{"compound": "Al6HfTa", "space_group": "P4/mmm", "system": "(001) facet", "method": "r2SCAN meta-GGA", "E_surf [J/m^2]": 2.10}
{"compound": "PtS4Sn", "space_group": "P-3m1", "system": "(01-14) facet", "method": "r²SCAN+rVV10", "E_surf [J/m^2]": 0.64}
{"compound": "ReO3-type ferric fluoride", "space_group": "Pm-3m", "system": "(100) facet", "method": "r²SCAN+U", "E_surf [J/m^2]": 0.69}
{"compound": "YZn3", "space_group": "Pnma", "system": "(211) surface", "method": "r2SCAN meta-GGA", "E_surf [J/m^2]": 1.27}
{"compound": "Cs2F6Pb", "space_group": "P-3m1", "system": "(01-11) facet", "method": "r2SCAN meta-GGA", "E_surf [J/m^2]": 0.17}
{"compound": "L12 Pd3Sn", "space_group": "Pm-3m", "system": "(111) facet", "method": "r2SCAN meta-GGA", "E_surf [J/m^2]": 1.28}
{"compound": "Mg2O8W3", "space_group": "P63mc", "system": "(10-10) facet", "method": "r2SCAN meta-GGA", "E_surf [J/m^2]": 2.34}
{"compound": "B6YZr2", "space_group": "P6/mmm", "system": "(10-13) facet", "method": "r2SCAN meta-GGA", "E_surf [J/m^2]": 2.59}
{"compound": "Zr2TiN4", "space_group": "Pnma", "system": "(100) surface", "method": "r2SCAN meta-GGA", "E_surf [J/m^2]": 1.71}
{"compound": "B1 carborundum", "system": "(311) facet", "expt.": "SiC (phase not stated): mean surface energy 2.8 J/m² (ceramic)", "method": "r2SCAN meta-GGA", "E_surf [J/m^2]": 0.98}
{"compound": "AgBi2NaPdTi", "space_group": "I212121", "system": "(011) facet", "method": "r2SCAN meta-GGA", "E_surf [J/m^2]": 0.70}
{"compound": "OsPS", "space_group": "P21/c", "system": "(100) facet", "method": "r²SCAN+rVV10", "E_surf [J/m^2]": 1.58}